* GaIn$_{3}$Mg$_{12}$ (No. 123), Al incorporated on the Mg sublattice (AlMg) (site 4 of 5), sublattice concentration 1/48: GGA-PBEsol substitutional energy 0.3 eV
* AlCu$_{2}$InPt$_{2}$Ti$_{2}$ (No. 115), Hf incorporated on the Ti sublattice (HfTi) (14-fold site), sublattice concentration 1/8: MACE-MPA-0 (machine-learned potential) substitutional energy -0.4 eV
* Al$_{3}$Cu$_{2}$PdScZr$_{2}$ (No. 38), Cd incorporated on the Pd sublattice (CdPd), sublattice concentration 1/4: GGA-PBEsol substitutional energy 2.2 eV
* Hf$_{2}$SSe$_{3}$, Te incorporated on the Se sublattice (TeSe) (site 1 of 3) in a sheet, sublattice concentration 1/18: LDA (remark: doubtful: it includes the strain energy of another functional's geometry) substitutional energy 0.8 eV
* Cl$_{6}$MnNa$_{2}$Pb (No. 146), Br incorporated on the Cl sublattice (BrCl) (site 1 of 2), sublattice concentration 1/24: LDA (remark: doubtful: it includes the strain energy of another functional's geometry) substitutional energy 0.3 eV
* Ge$_{2}$MgRu$_{2}$ (No. 139), Os incorporated on the Ru sublattice (OsRu), sublattice concentration 1/10: GGA-PBEsol substitutional energy 0.8 eV
* AlScZr (No. 107), Hf incorporated on the Zr sublattice (HfZr), sublattice concentration 1/9: r²SCAN+SOC substitutional energy 0.1 eV
* I$_{4}$InRb$_{2}$Tl (No. 10), Se incorporated on the I sublattice (SeI) (next to 2 In, 3 Rb and 1 Tl), sublattice concentration 1/16: PET-OMat-S (machine-learned potential) substitutional energy 1.3 eV
* Ag$_{3}$NO$_{3}$Se (No. 161), Ge incorporated on the Se sublattice (GeSe), sublattice concentration 1/4: HSE (remark: doubtful: it includes the strain energy of another functional's geometry) substitutional energy -0.4 eV
* Mg3Nb6O11 (P-3m1), Zr substituting for Nb, 1 in 12: r²SCAN substitutional energy -0.6 eV
* Sr3Cu2Zn2Sb4 (P-3m1), Hg substituting for Zn, 1 in 6: LDA (remark: doubtful: it includes the strain energy of another functional's geometry) substitutional energy 0.2 eV
* MgRhRuZr (No. 99), Li incorporated on the Mg sublattice (LiMg), sublattice concentration 1/8: r²SCAN substitutional energy 1.1 eV
* rhombohedral BiAlO3 (R3c), Li substituting for Al, 1 in 8: GGA-PBEsol substitutional energy 5.7 eV
* HfCoSi (Pnma), Bi substituting for Co, 1 in 8: LDA (remark: doubtful: it includes the strain energy of another functional's geometry) substitutional energy 4.4 eV
* CuRb$_{2}$Se$_{4}$Ta (No. 2), Zn incorporated on the Cu sublattice (ZnCu), sublattice concentration 1/4: r²SCAN+rVV10 (remark: doubtful: it includes the strain energy of another functional's geometry) substitutional energy 1.0 eV
* zirconium diboride (ZrB$_{2}$) (No. 164), Sc incorporated on the Zr sublattice (ScZr), sublattice concentration 1/18: HSE (remark: doubtful: it includes the strain energy of another functional's geometry) substitutional energy 0.2 eV
* beta-gallium(III) selenide (No. 9), Co incorporated on the Ga sublattice (CoGa) (site 2 of 2), sublattice concentration 1/12: GGA-PBEsol substitutional energy 2.0 eV
* MgO$_{3}$V (No. 63), Mn incorporated on the vanadium sublattice (Mn$_{\mathrm{V}}$), sublattice concentration 1/8: HSE substitutional energy 4.6 eV
* KNa2Cu3P2 (R-3m), Pd substituting for Cu, 1 in 12: r²SCAN+rVV10 substitutional energy -0.1 eV
* AsSe$_{3}$Y$_{4}$ (No. 65), I incorporated on the Se sublattice (ISe) (site 1 of 2), sublattice concentration 1/12: PET-MAD-S 1.6 (machine-learned potential) substitutional energy 2.4 eV
* Co$_{6}$MgP$_{4}$ (No. 187), C incorporated on the P sublattice (CP) (9-fold site), sublattice concentration 1/12: PET-OMAD-S (machine-learned potential) substitutional energy 3.0 eV
* MgLaAg (P31m), Cd substituting for Ag (next to 3 La and 6 Mg), 1 in 9: r²SCAN substitutional energy 0.0 eV
* Al$_{2}$Co$_{2}$Ti (No. 139), Sn incorporated on the Al sublattice (SnAl), sublattice concentration 1/10: AM05 (remark: doubtful: it includes the strain energy of another functional's geometry) substitutional energy 0.8 eV
* MgCd7Te8 (Fmm2), Sb substituting for Te (site 1 of 4), 1 in 24: MACE-MPA-0 (machine-learned potential) substitutional energy 1.1 eV
* Li5CuO4 (C2/m), Ag substituting for Cu, 1 in 7: GGA-PBEsol substitutional energy 1.0 eV
* Ba2MgAu4Si3 (P-4m2), As substituting for Si (4-fold site), 1 in 12: SevenNet-l3i5 (machine-learned potential) substitutional energy -0.5 eV
* Ru2Si (Pnma), Ag substituting for Si, 1 in 8: revTPSS (remark: doubtful: it includes the strain energy of another functional's geometry) substitutional energy 4.3 eV
* cupric oxide (CuO) (No. 131), Ti incorporated on the Cu sublattice (TiCu), sublattice concentration 1/16: r²SCAN substitutional energy -5.5 eV
* CoCuNiTi (No. 47), Pt incorporated on the Ni sublattice (PtNi), sublattice concentration 1/8: MACE-MPA-0 (machine-learned potential) substitutional energy -0.6 eV
* BiIn$_{2}$Ti$_{5}$ (No. 139), Tl incorporated on the In sublattice (TlIn), sublattice concentration 1/8: PET-OMAD-S (machine-learned potential) substitutional energy 0.5 eV
* Ca$_{2}$GaIrO$_{6}$ (No. 12), Si incorporated on the Ga sublattice (SiGa), sublattice concentration 1/4: r²SCAN substitutional energy -2.5 eV
* Hf$_{2}$RhRu (No. 225), Fe incorporated on the Rh sublattice (FeRh), sublattice concentration 1/8: r²SCAN+rVV10 substitutional energy 1.2 eV